Simulation summary

[r²SCAN] amorphous Ga-Zn oxide (Ga:Zn = 5:1), Ga atom (bonded to 5 O; 3.58 Å from the defect) at interstitial H (charge +1; as a hydroxyl; nearest metals Ga at 2.5 Å, Ga at 2.6 Å, Ga at 2.6 Å, Ga at 2.7 Å and Ga at 3.3 Å) (remark: such values missed their lab check; a learned potential made the glass; includes a lasting rearrangement of the glass): quadrupole coupling C_Q of ⁷¹Ga = 14.7 MHz, field-gradient asymmetry η = 0.48
[HSE06 on r²SCAN geometries] amorphous 1:4:1 indium-gallium-zinc oxide, Ga atom (bonded to 4 O; 3.48 Å from the defect) (the higher in coupling of 2 such) at an O vacancy (charge +2; the missing O was bonded to 3 Ga; nearest metals Ga at 2.4 Å, Ga at 2.7 Å, Ga at 2.9 Å, Ga at 3.3 Å and Ga at 3.5 Å) (remark: such values missed their lab check; a learned potential made the glass): quadrupole coupling C_Q of ⁷¹Ga = 22.8 MHz
[LAK on r²SCAN geometries] a-InGaO (In:Ga = 1:2), Ga atom (neighbours O at 1.81, 1.82, 1.85 and 1.87 Å; nearest metal Ga at 3.14 Å; 2.42 Å from the defect) at interstitial H (charge +1; as a hydroxyl; nearest metals Ga at 2.4 Å, Ga at 2.5 Å, In at 3.0 Å, Ga at 3.2 Å and Ga at 3.3 Å) (remark: such values missed their lab check; a learned potential made the glass; includes a lasting rearrangement of the glass): quadrupole coupling C_Q of ⁷¹Ga = 9.6 MHz, field-gradient asymmetry η = 0.71
[r²SCAN] amorphous 1:1:4 indium-gallium-zinc oxide, Ga atom (bonded to 4 O; 3.17 Å from the defect) at an O vacancy (charge +2; the missing O was bonded to 1 In, 1 Ga and 2 Zn; nearest metals Zn at 2.6 Å, In at 2.6 Å, Ga at 2.7 Å, Zn at 2.8 Å and Ga at 3.2 Å) (remark: such values missed their lab check; a learned potential made the glass): quadrupole coupling C_Q of ⁷¹Ga = 17.2 MHz, field-gradient asymmetry η = 0.38
[HSE06 on r²SCAN geometries] amorphous Ga-Zn oxide (Ga:Zn = 1:1), Ga atom (neighbours O at 1.85, 1.89, 1.96 and 2.24 Å; H at 1.60 Å; nearest metal Ga at 2.89 Å; 1.6 Å from the defect) at an O vacancy holding one H (charge +1; as H on metal; the missing O was bonded to 2 Ga and 1 Zn; nearest metals Ga at 1.8 Å, Zn at 2.0 Å, Ga at 3.1 Å, Ga at 3.5 Å and Zn at 3.6 Å) (remark: such values missed their lab check; a learned potential made the glass): quadrupole coupling C_Q of ⁷¹Ga = 20.8 MHz, field-gradient asymmetry η = 0.58
[r²SCAN] amorphous InGaZnO4 with a low mass density of 5.24 g cm⁻³, Ga atom (bonded to 4 O; to 5 O without the defect; 2.35 Å from the defect) at an O vacancy (charge +2; the missing O was bonded to 1 In, 1 Ga and 1 Zn; nearest metals Ga at 2.4 Å, In at 2.5 Å, Zn at 2.6 Å, Ga at 2.8 Å and Zn at 3.3 Å) (remark: such values missed their lab check; a learned potential made the glass): quadrupole coupling C_Q of ⁷¹Ga = 13.9 MHz, field-gradient asymmetry η = 0.56
[r²SCAN] amorphous Ga2O3, Ga atom (bonded to 5 O; 3.64 Å from the defect) at interstitial H (charge -1; as a hydroxyl; nearest metals Ga at 2.4 Å, Ga at 2.6 Å, Ga at 3.0 Å, Ga at 3.4 Å and Ga at 3.4 Å) (remark: such values missed their lab check; a learned potential made the glass; metals trap two of the electrons; includes a lasting rearrangement of the glass): quadrupole coupling C_Q of ⁷¹Ga = -9.5 MHz, field-gradient asymmetry η = 0.83
[HSE06 on r²SCAN geometries] a-InGaO (In:Ga = 1:5), Ga atom (bonded to 5 O; to 4 O without the defect; 3.57 Å from the defect) at an O vacancy with two H 3.9 and 4.1 Å away (charge 0; as two H on metals; the missing O was bonded to 3 Ga; the metals nearest to the vacant site are Ga at 2.1 Å, Ga at 2.1 Å, Ga at 2.8 Å, Ga at 2.9 Å and Ga at 2.9 Å) (remark: such values missed their lab check; a learned potential made the glass; includes a lasting rearrangement of the glass): quadrupole coupling C_Q of ⁷¹Ga = -22.6 MHz
[LAK on r²SCAN geometries] amorphous 3:2:1 indium-gallium-zinc oxide, Ga atom (with a share of the trapped electrons; neighbours O at 1.92, 1.95 and 2.04 Å; nearest metal In at 2.70 Å; 4.02 Å from the defect) at interstitial H (charge -1; as a hydroxyl; nearest metals Ga at 2.3 Å, In at 2.3 Å, In at 2.6 Å, In at 2.9 Å and Ga at 2.9 Å) (remark: such values missed their lab check; a learned potential made the glass; it may ionize in a larger cell; metals trap two of the electrons, and in HSE06 such forms are almost never as stable as charge +1): quadrupole coupling C_Q of ⁷¹Ga = -20.9 MHz, field-gradient asymmetry η = 0.72
[r²SCAN] amorphous In-Ga oxide (In:Ga = 2:1), Ga atom (with a share of the trapped electrons; neighbours O at 1.86, 1.88 and 1.89 Å; nearest metal In at 2.86 Å; 1.56 Å from the defect) at an O vacancy (charge 0; the missing O was bonded to 2 In and 1 Ga; nearest metals Ga at 1.6 Å, In at 1.9 Å, In at 2.6 Å, Ga at 3.1 Å and In at 3.6 Å) (remark: such values missed their lab check; a learned potential made the glass): quadrupole coupling C_Q of ⁷¹Ga = -9.1 MHz, field-gradient asymmetry η = 0.21
[HSE06 on r²SCAN geometries] amorphous In-Ga-Zn oxide (In:Ga:Zn = 2:3:1), Ga atom (bonded to 4 O; 3.29 Å from the defect) at an O vacancy holding two H (charge +2; as one H on metal and a hydroxyl; the missing O was bonded to 1 In, 2 Ga and 1 Zn; nearest metals Ga at 1.8 Å, Ga at 2.3 Å, In at 2.4 Å, Zn at 2.8 Å and Ga at 3.4 Å) (remark: such values missed their lab check; a learned potential made the glass; the sign means little, as η is near 1): quadrupole coupling C_Q of ⁷¹Ga = 18.1 MHz
[LAK on r²SCAN geometries] amorphous 1:2:1 indium-gallium-zinc oxide, Ga atom (bonded to 5 O at 1.86 to 2.08 Å), quenched structure 5, no defects (remark: such values missed their lab check; a learned potential made the glass): quadrupole coupling C_Q of ⁷¹Ga = -16.1 MHz
[r²SCAN] amorphous In-Ga oxide (In:Ga = 1:1), Ga atom (bonded to 5 O; 3.83 Å from the defect) at an O vacancy (charge 0; the missing O was bonded to 2 In and 2 Ga; nearest metals In at 2.0 Å, Ga at 2.0 Å, Ga at 2.4 Å, In at 2.9 Å and In at 3.4 Å) (remark: such values missed their lab check; a learned potential made the glass): quadrupole coupling C_Q of ⁷¹Ga = 10.7 MHz, field-gradient asymmetry η = 0.39
[r²SCAN] a-GaZnO (Ga:Zn = 1:2), Ga atom (bonded to 5 O; 3.63 Å from the defect) at an O vacancy holding one H (charge +1; as H on metal; the missing O was bonded to 1 Ga and 2 Zn; nearest metals Ga at 1.7 Å, Zn at 1.9 Å, Zn at 3.3 Å, Zn at 3.3 Å and Ga at 3.3 Å) (remark: such values missed their lab check; a learned potential made the glass): quadrupole coupling C_Q of ⁷¹Ga = -11.2 MHz, field-gradient asymmetry η = 0.84
[r²SCAN] amorphous Ga-Zn oxide (Ga:Zn = 2:1), Ga atom (bonded to 4 O; to 5 O without the defect; 2.49 Å from the defect) at an O vacancy holding one H (charge +1; as H on metal; the missing O was bonded to 2 Ga and 1 Zn; nearest metals Ga at 1.9 Å, Zn at 2.0 Å, Ga at 2.5 Å, Ga at 2.5 Å and Zn at 3.5 Å) (remark: such values missed their lab check; a learned potential made the glass; includes a lasting rearrangement of the glass): quadrupole coupling C_Q of ⁷¹Ga = -19.5 MHz, field-gradient asymmetry η = 0.62
[r²SCAN] amorphous In-Ga-Zn oxide (In:Ga:Zn = 10:1:1), Ga atom (bonded to 5 O; 3.78 Å from the defect) at an O vacancy holding one H (charge +1; as H on metal; the missing O was bonded to 4 In; nearest metals In at 2.0 Å, In at 2.5 Å, In at 2.6 Å, In at 3.4 Å and In at 4.2 Å) (remark: such values missed their lab check; a learned potential made the glass): quadrupole coupling C_Q of ⁷¹Ga = 24.0 MHz, field-gradient asymmetry η = 0.82
[LAK on r²SCAN geometries] amorphous 3:1:1 indium-gallium-zinc oxide, Ga atom (bonded to 4 O; 3.35 Å from the defect) at interstitial H (charge -1; as H on metal; nearest metals In at 1.8 Å, In at 1.9 Å, In at 3.1 Å, In at 3.3 Å and Ga at 3.4 Å) (remark: such values missed their lab check; a learned potential made the glass; usually not the lowest form at this charge): quadrupole coupling C_Q of ⁷¹Ga = 12.8 MHz
[r²SCAN] amorphous 3:1:2 indium-gallium-zinc oxide, Ga atom (bonded to 5 O; 3.64 Å from the defect) at an O vacancy holding two H (charge 0; as two H on metals; the missing O was bonded to 1 In and 2 Zn; nearest metals Zn at 2.0 Å, In at 2.0 Å, Zn at 2.3 Å, In at 3.2 Å and Ga at 3.5 Å) (remark: such values missed their lab check; a learned potential made the glass): quadrupole coupling C_Q of ⁷¹Ga = 5.6 MHz, field-gradient asymmetry η = 0.63
[r²SCAN with semicore states] amorphous 1:3:6 indium-gallium-zinc oxide, Ga atom (bonded to 4 O at 1.82 to 1.96 Å), quenched structure 6, no defects (remark: such values missed their lab check; a learned potential made the glass): quadrupole coupling C_Q of ⁷¹Ga = 20.3 MHz
[r²SCAN] amorphous 1:3:2 indium-gallium-zinc oxide, Ga atom (bonded to 4 O; 3.72 Å from the defect) at an O vacancy (charge +2; the missing O was bonded to 1 In, 1 Ga and 2 Zn; nearest metals Ga at 1.9 Å, Zn at 2.3 Å, Zn at 2.3 Å, In at 2.8 Å and Zn at 3.4 Å) (remark: such values missed their lab check; a learned potential made the glass): quadrupole coupling C_Q of ⁷¹Ga = 6.9 MHz, field-gradient asymmetry η = 0.61